crystal & symmetry & method & magnetic moment [μB per atom] \\
\hline
ScCo6Zn6 & Immm & DFT (r2SCAN) & 0.67 \\
Fe6 Ni1 Pt12 & R$\bar{3}$, #148 & DFT (r2SCAN) & 1.32 \\
Cu1 Hg1 I6 Tl2 & C2/m, #12 & r2SCAN+rVV10 & 0.00 \\
Cd1 Cl6 K2 Mn1 & Fm$\bar{3}$m, #225 & r2SCAN+U+rVV10 & 0.00 \\
CaLa15Y4 & P4/mmm & DFT (r2SCAN) & 0.00 \\
C1 In1 Ti1 Zr2 & P4/mmm, #123 & DFT (r2SCAN) & 0.19 \\
Eu1 Fe1 H6 Na1 & F$\bar{4}$3m, #216 & DFT (r2SCAN) & 0.00 \\
F9 Hg2 Li1 Rb3 & P$\bar{3}$m1, #164 & DFT (r2SCAN) & 0.07 \\
Cr1 Ga2 Rh3 & Cmmm, #65 & DFT (r2SCAN) & 0.00 \\
Co2 Sn2 Zr1 & Pmmn, #59 & DFT (r2SCAN) & 0.00 \\
B2 Cr1 Zr1 & Amm2, #38 & DFT (r2SCAN) & 0.00 \\
Co1 O8 Pu2 Zn1 & Cmmm, #65 & r2SCAN+U & 0.00 \\
ZnMnTe2 & R3m & r2SCAN+rVV10 & 0.00 \\
Al2 Au1 Pd1 Ti2 & P$\bar{6}$m2, #187 & DFT (r2SCAN) & 0.31 \\
Pu2Sc2CBi2 & I4/mmm & DFT (r2SCAN) & 1.71 \\
Be1 Gd1 Rb1 Se3 & Cmcm, #63 & r2SCAN+rVV10 & 0.00 \\
Co1 Ru1 Sc1 Sn1 & F$\bar{4}$3m, #216 & DFT (r2SCAN) & 0.00 \\
Ge1 Se3 V1 & P2$_{1}$/m, #11 & r2SCAN+rVV10 & 0.00 \\
Fr2KEuBr6 & Fm-3m & r2SCAN+rVV10 & 0.60 \\
Ac2 Cs3 Np1 Te6 & C2/m, #12 & r2SCAN+rVV10 & 0.33 \\
C8H20Br2CoN4O4 & P21/c & r2SCAN+rVV10 & 0.00 \\
C$_{10}$H$_{10}$CuN$_{2}$O$_{6}$P$_{2}$ & P$\bar{1}$, #2 & r2SCAN+rVV10 & 0.03 \\
Ba2 Cu1 Ir1 O6 & I4/mmm, #139 & r2SCAN+U & 0.00 \\
Eu1 Nb1 O6 Ra2 & Fm$\bar{3}$m, #225 & DFT (r2SCAN) & 0.00 \\
Ce3 Rb2 S6 & C2/m, #12 & r2SCAN+rVV10 & 0.18 \\
CaAgCoCl5 & C2/c & r2SCAN+U+rVV10 & 0.00 \\
Cr1 Cu4 Sn1 & F$\bar{4}$3m, #216 & DFT (r2SCAN) & 0.67 \\
Gd2 Na1 O6 Os1 & P2$_{1}$/c, #14 & DFT (r2SCAN) & 0.00 \\
Mn1 Pa1 S2 Se1 & P2$_{1}$/m, #11 & DFT (r2SCAN) & 0.00 \\
Ge4 Ti3 Y2 & P2$_{1}$/c, #14 & DFT (r2SCAN) & 0.26 \\
O12 Pu3 Rb5 & P$\bar{6}$2m, #189 & DFT (r2SCAN) & 0.25 \\
Cl1 F5 Mn3 & Cmmm, #65 & r2SCAN+U & 0.00 \\